{"compound": "the gas-phase reaction Al(CH3)3 + Si(OH)(OSiH3)3 → Al(OSi(OSiH3)3)(CH3)2 + CH4", "system": "second reactant: a molecular model of a lone silanol; surface modeled: silica", "method": "PW6B95-D3(BJ)//ωB97X-D3(BJ)", "remark": "not checked against measurements; the new group bends back onto the metal, which a surface may not allow", "enthalpy change from reactants to products at 298 K [kJ/mol]": -189.5}
{"compound": "gas-phase reaction HF + SiCl(OSiH3)3 → HCl + SiF(OSiH3)3", "system": "second reactant: a molecular model of a chloride; surface modeled: silica", "method": "PBE0-D3(BJ)//ωB97X-D3(BJ)", "remark": "not checked against measurements", "enthalpy change from reactants to products at 298 K [kJ/mol]": -46.4}
{"compound": "WCl₆ + AlH(CH₃)₂ → WHCl₅ + Al(CH₃)₂Cl (gas-phase ligand exchange)", "method": "PW6B95-D3(BJ)//ωB97X-D3(BJ)", "remark": "not checked against measurements", "enthalpy change from reactants to products at 298 K [kJ/mol]": -85.3}
{"compound": "gas-phase ligand exchange Ru(EtCp)2 + Al(CH3)3 → Ru(EtCp)(CH3) + Al(EtCp)(CH3)2", "method": "PBE0-D3(BJ)//ωB97X-D3(BJ)", "remark": "not checked against measurements", "enthalpy change from reactants to products at 298 K [kJ/mol]": 296.4}
{"compound": "gas-phase reaction Cu(OMe) → CuH + HCHO", "method": "ωB97M-V//PBE0-D3(BJ)", "remark": "not checked against measurements", "reaction enthalpy change, ΔH_rxn (298 K) [kJ/mol]": 67.5, "reaction Gibbs free energy at 298 K and 1 bar [kJ/mol]": 29, "reaction Gibbs free energy at 500 K and 1 bar [kJ/mol]": 3, "reaction Gibbs free energy at 700 K and 1 bar [kJ/mol]": -24}
{"compound": "homogeneous gas-phase protolytic reaction between WOCl₄ and HCOOH producing WO(HCOO)Cl₃ and HCl", "method": "PW6B95-D3(BJ)//ωB97X-D3(BJ)", "remark": "the same calculation in ωB97M-V missed its lab check on transition metals' reaction enthalpies", "enthalpy change from reactants to products at 298 K [kJ/mol]": -2.3}
{"compound": "gas-phase reaction PF3 → PF2 + F", "method": "ωB97M-V//PBE0-D3(BJ)", "molar enthalpy of reaction at 298 K [kJ/mol]": 549.6}
{"compound": "gas-phase oxidative addition NbCp(CO)3 + HCl → NbHCpCl(CO)3", "method": "r²SCAN-D4//ωB97X-D3(BJ)", "remark": "the same calculation in ωB97M-V missed its lab check on transition metals' reaction enthalpies", "enthalpy change from reactants to products at 298 K [kJ/mol]": -153.1}
{"compound": "gas-phase reaction Al(CH3CH(CH2)CH3)Br2 → Al(CH3)Br2 + CH3CHCH2", "method": "r²SCAN+rVV10//PBE0-D3(BJ)", "remark": "not checked against measurements", "molar enthalpy of reaction at 298 K [kJ/mol]": 83.1}
{"compound": "gas-phase reaction CH3C(CH3)2CH3 → CH3C(CH2)(CH3)CH3 + H", "method": "r²SCAN-D4//PBE0-D3(BJ)", "remark": "not checked against measurements", "molar enthalpy of reaction at 298 K [kJ/mol]": 407.2}
{"compound": "gas-phase reaction SiH2(NHtBu)2 + H2O → SiH2(NHtBu)(OH) + tBuNH2", "method": "r²SCAN-D4//PBE0-D3(BJ)", "remark": "not checked against measurements", "reaction enthalpy change, ΔH_rxn (298 K) [kJ/mol]": -43.9}
{"compound": "gas-phase reaction SiCl3CH3 → SiCl2CH3 + Cl", "method": "ωB97M(2)//PBE0-D3(BJ)", "remark": "not checked against measurements", "molar enthalpy of reaction at 298 K [kJ/mol]": 470.9}
{"compound": "Ni(dmap)2 + H → Ni(CH₃N(CH₂)CH₂CH(CH₃)O)(dmap) + H₂ abstraction channel in the gas phase", "system": "dmap: 1-dimethylamino-2-propoxide", "method": "ωB97M-V//ωB97X-D3(BJ) (ωB97X-V for some structures)", "remark": "this method missed its lab check on transition metals' reaction enthalpies; spin-contaminated", "enthalpy change from reactants to products at 298 K [kJ/mol]": -49.7, "Gibbs free energy change for the reaction at 100 °C and 1 bar [kJ/mol]": -65.6, "Gibbs free energy change for the reaction at 200 °C and 1 bar [kJ/mol]": -69.6, "Gibbs free energy change for the reaction at 300 °C and 1 bar [kJ/mol]": -73.5, "Gibbs free energy change for the reaction at 400 °C and 1 bar [kJ/mol]": -77.4}
{"compound": "the gas-phase protolysis Cu(iPr-amd) + HI → CuI + HiPr-amd", "system": "HiPr-amd: N,N'-diisopropylacetamidine, iPr-amd: N,N'-diisopropylacetamidinate", "method": "PBE0-D3(BJ)//ωB97X-D3(BJ)", "remark": "the same calculation in ωB97M-V missed its lab check on transition metals' reaction enthalpies", "enthalpy change from reactants to products at 298 K [kJ/mol]": -116.2}
{"compound": "the gas-phase reaction Ti(OMe)4 + H2S → Ti(OMe)3(SH) + MeOH", "method": "CCSD(T)//PBE0-D3(BJ)", "remark": "not checked against measurements", "reaction enthalpy change, ΔH_rxn (298 K) [kJ/mol]": 30.6}
{"compound": "gas-phase reaction Zr(iBu)(NMe2)3 → ZrH(NMe2)3 + Me2C=CH2", "method": "r²SCAN-D4//PBE0-D3(BJ)", "remark": "not checked against measurements", "reaction enthalpy change, ΔH_rxn (298 K) [kJ/mol]": 99.9}
{"compound": "the gas-phase insertion Nb(CH3)3Cl2 + SiH2 → Nb(SiH2Cl)(CH3)3Cl", "method": "ωB97M-V//ωB97X-D3(BJ)", "remark": "this method missed its lab check on transition metals' reaction enthalpies; the bond is only partly broken in the product", "enthalpy change from reactants to products at 298 K [kJ/mol]": -169.9, "Gibbs free energy change for the reaction at 100 °C and 1 bar [kJ/mol]": -108.2, "Gibbs free energy change for the reaction at 200 °C and 1 bar [kJ/mol]": -92.4, "Gibbs free energy change for the reaction at 300 °C and 1 bar [kJ/mol]": -76.8, "Gibbs free energy change for the reaction at 400 °C and 1 bar [kJ/mol]": -61.4}
{"compound": "gas-phase reaction Zn(C2H5)(hfac) → Zn + CH3CH2OC(CF3)CHC(CF3)O", "system": "hfac: hexafluoroacetylacetonate", "method": "PBE0-D3(BJ)", "remark": "not checked against measurements", "molar enthalpy of reaction at 298 K [kJ/mol]": 189.1, "molar reaction entropy at 298 K, 1 bar [J/(mol K)]": 111}
{"compound": "gas-phase reaction MoCpMe(CO)3 + SiH4 → MoCpH(CO)3 + SiH3Me", "method": "ωB97M(2)//PBE0-D3(BJ)", "remark": "not checked against measurements", "reaction enthalpy change, ΔH_rxn (298 K) [kJ/mol]": -72.7}
{"compound": "gas-phase reaction CH3CH(CH3)NCCHNC(CH3)CH3 → CH3C(CH3)NCHCN + CH3CHCH3", "method": "optB88-vdW//PBE0-D3(BJ)", "remark": "not checked against measurements", "molar enthalpy of reaction at 298 K [kJ/mol]": 182.3}
{"compound": "gas-phase reaction CH3CH2OH + SiF(OSiH3)3 → HF + Si(OSiH3)3(OCH2CH3)", "system": "second reactant: a molecular model of a fluoride; surface modeled: silica", "method": "r²SCAN-D4//ωB97X-D3(BJ)", "remark": "not checked against measurements", "enthalpy change from reactants to products at 298 K [kJ/mol]": 34.6}
{"compound": "gas-phase reaction Hf(OiPr)4 + H2S → Hf(OiPr)3(SH) + iPrOH", "method": "r²SCAN-D4//PBE0-D3(BJ)", "remark": "not checked against measurements", "reaction enthalpy change, ΔH_rxn (298 K) [kJ/mol]": 33.0}
{"compound": "gas-phase reaction In(vinyl)3 → InH(vinyl)2 + C2H2", "method": "PBE0-D3(BJ)", "remark": "not checked against measurements", "reaction enthalpy change, ΔH_rxn (298 K) [kJ/mol]": 173.8, "ΔS of reaction at T = 298 K and p = 1 bar [J/(mol K)]": 142}
{"compound": "gas-phase reaction Hf(MeCp)2Me(OMe) → Hf(MeCp)2HMe + HCHO", "method": "r²SCAN-D4//PBE0-D3(BJ)", "remark": "not checked against measurements", "reaction enthalpy change, ΔH_rxn (298 K) [kJ/mol]": 243.0}